[rVV10] C₂H₆Zn (P2₁/c), pressure: 1 GPa (remark: doubtful): hole eff. mass (directional harmonic avg.) = 1.780 m0
[mTASK] Pb₃STe₂ (Immm), (010)-plane biaxial strain: +1.5%: hole eff. mass (directional harmonic avg.) = 0.157 m0
[HSE06] BiBaPO₆ (P312) (remark: doubtful): hole eff. mass (directional harmonic avg.) = 5.602 m0
[SOGGA11] Al₂In₃P₄As (R3m): hole eff. mass (directional harmonic avg.) = 0.197 m0
[r²SCAN] K₅RbAs₂ (P3m1) (remark: doubtful): hole eff. mass (directional harmonic avg.) = 1.671 m0
[rSCAN] ZrTiO₄ (zirconium titanate) (Pmmm), uniaxially strained by -2.4% along [010]: hole eff. mass (directional harmonic avg.) = 2.076 m0
[mBJ] Sr₂SeI₂ (R3̄m): hole eff. mass (directional harmonic avg.) = 1.019 m0
[PBEsol] Zr3Pt2NiGe3 (P3m1): hole eff. mass (directional harmonic avg.) = 0.533 m0
[r²SCAN] BeMnS2 (I-42d): hole eff. mass (directional harmonic avg.) = 1.949 m0, highest spin moment of any atom = 4.279 μB, optical transition energy (median) = 6.882 eV
[PBEsol] ZnCd₂SSe₂ (Cmc2₁): hole eff. mass (directional harmonic avg.) = 0.234 m0
[r²SCAN+D3(BJ)] C9H5N (P-1), at 4 GPa (remark: doubtful): hole eff. mass (directional harmonic avg.) = 2.186 m0
[MGGAC] AgBaPS₄ (I4̄): hole eff. mass (directional harmonic avg.) = 2.666 m0, optical transition energy (median) = 7.317 eV
[WC] AlGa₂In₄P₇ (R3m): hole eff. mass (directional harmonic avg.) = 0.178 m0
[TM] α-germanium selenide, uniaxially strained by +0.75% along [010] (remark: doubtful): hole eff. mass (directional harmonic avg.) = 1.369 m0
[mBJ] MgYNO (Pca21) (remark: doubtful): hole eff. mass (directional harmonic avg.) = 0.537 m0
[LDA] Zn₂CaO₃ (Immm): hole eff. mass (directional harmonic avg.) = 1.101 m0